First-principles data

crystal & symmetry & system & method & remark & E$_{form}$ [eV] \\
\hline
YNi2Zn3 & P6/mmm & neutral Zn-on-Y antisite, 36-atom cell, from the pure elements & MS1 & doubtful: it includes the strain energy of another functional's geometry & 2.7 \\
CaHf3N4 & P63/mmc & neutral Hf interstitial, 48-atom cell, from the pure elements & HSE06 & doubtful: it includes the strain energy of another functional's geometry & 7.9 \\
orthorhombic Na$_3$POS$_3$ & Cmc2$_1$, No. 36 & point defect P$_{i}^{0}$, 32-atom cell, from the pure elements & r²SCAN+D3(BJ)-ATM & doubtful: it includes the strain energy of another functional's geometry & 1.7 \\
Cs2RbK2CuSb2 & R-3m & neutral cesium-on-potassium antisite (Cs_K), vs. pure elements, 32 atoms/cell & r2SCAN & - & 0.2 \\
monoclinic SnGe$_6$Si$_9$ & Pm, No. 6 & point defect Sn$_{Si}^{0}$ (site 2 of 9), 32-atom cell, from the pure elements & r²SCAN+SOC & doubtful: it includes the strain energy of another functional's geometry & 0.5 \\
cubic Mg$_2$RuH$_6$ & Fm$\bar{3}$m, No. 225 & point defect v$_{Ru}^{0}$, 72-atom cell, from the pure elements & PBEsol & - & 7.3 \\
monoclinic Na$_2$ZnO$_2$ & P2$_1$/c, No. 14 & point defect v$_{Na}^{0}$ (site 1 of 2), 40-atom cell, from the pure elements & r²SCAN+rVV10 & - & 3.3 \\
orthorhombic Nb$_4$SiC$_2$ & Cmcm, No. 63 & point defect v$_{Nb}^{0}$ (16-fold site), 42-atom cell, from the pure elements & r²SCAN+SOC & doubtful: it includes the strain energy of another functional's geometry & 3.1 \\
trigonal Y$_3$IrAl$_3$SnGe & P3, No. 143 & point defect Ir$_{Al}^{0}$, 27-atom cell, from the pure elements & r²SCAN+D3(BJ) & doubtful: it includes the strain energy of another functional's geometry & 0.3 \\
In2Ga2PSb3 & R-3m & neutral Ga-on-Sb antisite (next to 6 Ga), 32-atom cell, from the pure elements & vdW-DF2 & doubtful: it includes the strain energy of another functional's geometry & -0.6 \\
triclinic Sn$_3$Ge$_2$Si$_2$ & P1, No. 1 & point defect v$_{Ge}^{0}$ (site 2 of 4), 28-atom cell, from the pure elements & optPBE-vdW & doubtful: it includes the strain energy of another functional's geometry & 0.4 \\
ScRhPt2 & No. 123 & neutral Pt_{Sc} defect, vs. pure elements, 32 atoms/cell & HSE06 & doubtful: it includes the strain energy of another functional's geometry & 4.4 \\
monoclinic Mg$_2$Cd$_3$Zn$_3$O$_8$ & Pm, No. 6 & point defect Mg$_{i}^{0}$, 32-atom cell, from the pure elements & HSE06 & - & 0.2 \\
tetragonal VNbMo$_2$O$_{10}$ & P4mm, No. 99 & point defect H$_{i}^{0}$, 28-atom cell, from the pure elements & r2SCAN & - & 1.5 \\
tetragonal Ti$_2$MoAl & P4/mmm, No. 123 & point defect v$_{Ti}^{0}$, 32-atom cell, from the pure elements & r²SCAN+SOC & - & 3.7 \\
monoclinic Cd$_3$ZnS$_2$Te$_2$ & Pm, No. 6 & point defect v$_{Cd}^{0}$ (site 1 of 3), 32-atom cell, from the pure elements & r2SCAN & - & 3.4 \\
In7GaP3As5 & P1 & neutral As vacancy (site 3 of 5), 32-atom cell, from the pure elements & HSE06 & doubtful: it includes the strain energy of another functional's geometry & 3.0 \\
tetragonal Sc$_4$Ru$_3$Pd & P4/mmm, No. 123 & point defect v$_{Pd}^{0}$, 32-atom cell, from the pure elements & PET-MAD-S 1.6 (machine-learned potential) & - & 2.4 \\
monoclinic Rb$_3$KAg$_2$P$_2$ & Pm, No. 6 & point defect v$_{K}^{0}$, 32-atom cell, from the pure elements & PBEsol & - & 1.3 \\
hexagonal Hf$_6$Zr$_2$Mn & P$\bar{6}$2m, No. 189 & point defect v$_{Hf}^{0}$ (14-fold site), 27-atom cell, from the pure elements & r²SCAN+SOC & doubtful: it includes the strain energy of another functional's geometry & 2.8 \\
orthorhombic BaPtAl$_2$ & Cmcm, No. 63 & point defect Al$_{Pt}^{0}$, 32-atom cell, from the pure elements & r2SCAN & - & 2.5 \\
orthorhombic Ba$_2$SrTi$_3$O$_9$ & Cmm2, No. 35 & point defect v$_{O}^{0}$ (site 2 of 4), 30-atom cell, from the pure elements & PBEsol & - & 5.3 \\
rhombohedral Ga$_6$AlPAs$_6$ & R3m, No. 160 & point defect v$_{Ga}^{0}$ (site 6 of 6), 42-atom cell, from the pure elements & PBEsol+D3 & doubtful: it includes the strain energy of another functional's geometry & 3.3 \\
tetragonal Cd$_6$SSe$_2$Te$_3$ & P$\bar{4}$m2, No. 115 & point defect S$_{i}^{0}$, 24-atom cell, from the pure elements & PET-OMat-S (machine-learned potential) & - & 1.0 \\